Mo-O bond breaking by OH⁻(aq) in MoO3 modeled as a MoO2(OH)-OMoO2OH cluster, explicit solvation by 3 extra waters, 1 molar etchant, hydrolytic mechanism by PBE0-D3(BJ)/SMD//B3LYP-D4 (remark: this method missed its lab check; the change with temperature is unreliable; the metal has fewer neighbors than in many solids, so may react far more easily than its film; the metal may hold too few waters; ωB97M-V's barriers on metals are below measured ones; forms with a further bridge, which can be much lower, were left out) -> log10 of the Eyring rate per bond in s⁻¹ (80 °C, 1 mol/L of etchant) 10.3
the aqueous cleavage of the Si-Br bond of Si(SiH3)3-Br (a cluster model of silicon after a halogen's etch) by F⁻, no further explicit waters, etchant at 1 mol/L, direct path with no adduct by PBE0-D3(BJ)/SMD//B3LYP-D4 (remark: this method missed its lab check; the change with temperature is unreliable; rough, as its top isn't a saddle; with so few waters the barrier may be far off) -> log10 of the Eyring rate per bond in s⁻¹ (80 °C, 1 mol/L of etchant) 8.8
aqueous-phase scission of the silicon–oxygen bond in Si(OH)F2-OSiH3 (a molecular model for SiO2) by HF, with 2 extra explicit water molecules and 1 M etchant, via an associative route by PBE0-D3(BJ)/SMD//B3LYP-D4 (remark: this method missed its lab check; the change with temperature is unreliable) -> log10 of the Eyring rate per bond in s⁻¹ (80 °C, 1 mol/L of etchant) 5.7
aqueous Si-Si bond cleavage of SiH(OH)-Si by HF2⁻ plus NH4⁺, ten-atom silicon cage capped with H, edge site, as on the (100) face (cluster model), 3 additional explicit water molecules, 1 M preassociated etchant, associative pathway by LC-ωPBE-D3(BJ)/SMD//B3LYP-D4 (remark: this method missed its lab check; the change with temperature is unreliable) -> log10 of the Eyring rate per bond in s⁻¹ (80 °C, 1 mol/L of preassociated etchant) -1.5
aqueous cleavage of the Si-H bond of Si(OSiH3)3-H (a cluster model of silicon's native oxide) by water (helped by ethylenediamine), with 3 extra explicit water molecules and 1 M etchant, via an associative route by LC-ωPBE-D3(BJ)/SMD//B3LYP-D4 (remark: this method missed its lab check) -> log10 of the Eyring rate per bond in s⁻¹ (25 °C, 1 mol/L of etchant) 2.3
aqueous hydrolytic cleavage of the Si-O bond of Si(OSiH3)2F-OSiH3 (SiO2 cluster model) with acetic acid assistance, with 3 extra explicit water molecules and 1 M etchant, via an associative route by r²SCAN-D4/SMD//B3LYP-D4 (remark: this method missed its lab check; the change with temperature is unreliable) -> log10 of the Eyring rate per bond in s⁻¹ (80 °C, 1 mol/L of etchant) 3.1
Si-H bond cleavage in SiH(SiH3)F-H (Si cluster model) by aqueous F⁻, with 3 extra explicit water molecules and 1 M etchant, via an associative route by DLPNO-CCSD(T)/CBS//B3LYP-D4 plus ωB97M-V/SMD solvation (remark: this method missed its lab check; the change with temperature is unreliable) -> log10 of the Eyring rate per bond in s⁻¹ (80 °C, 1 mol/L of etchant) -3.2
wet-chemical step in which aqueous HF2⁻ breaks the Si-Br bond on post-halogen-etch silicon (modeled as the cluster SiH2(SiH3)-Br), with 3 extra explicit water molecules and 1 M etchant, via an associative route by DLPNO-CCSD(T)/CBS//B3LYP-D4 plus ωB97M-V/SMD solvation (remark: this method missed its lab check; the change with temperature is unreliable; rough, as its top isn't a saddle) -> log10 of the Eyring rate per bond in s⁻¹ (80 °C, 1 mol/L of etchant) 7.6
aqueous-phase H3PO4 attack cleaving the Ti–N linkage of the Ti(OH)3-NH2 cluster representing an oxidized titanium nitride surface, explicit solvation by 3 further H2O, 1 mol dm⁻³ etchant, mechanism in which the metal first coordinates the new ligand by PBE0-D3(BJ)/SMD//B3LYP-D4 (remark: this method missed its lab check; the change with temperature is unreliable; the metal has fewer neighbors than in many solids, so may react far more easily than its film; the metal may hold too few waters; ωB97M-V's barriers on metals are below measured ones) -> log10 of the Eyring rate per bond in s⁻¹ (80 °C, 1 mol/L of etchant) 5.8, log10 of the Eyring rate per bond in s⁻¹ (160 °C, 1 mol/L of etchant) 7.3